First-principles data

* pristine α-Al2O3(0001), surface Al atom (bonded to 3 O, and to Cl of the adsorbate; 0.5 Å above the adsorbate-free surface's top heavy atom; one of 2 alike) beside reacted SiCl2 (split into Si (on O) and 2 × Cl (on Al)), coverage 0.73 per nm²: HSE06 ΔSCF on r²SCAN+rVV10 geometries (remark: its lab check passed, but had no case like this; its calibration, in a metal, may not carry over; other products may be lower) core-level Al 2p3/2 binding energy (from the vacuum level of the adsorbate-free surface, calibrated to one measured line) 78.28 eV
* PtS2 under PtSSe (Se-Pt-S from the bottom), AbC BaC-stacked bilayer, sites lettered from the bottom, anions in capitals, strained to a common lattice: HSE06-D3(BJ) on r²SCAN+rVV10 geometries (remark: not checked against measurements) electrostatic potential step (vacuum above minus below) -751.5 mV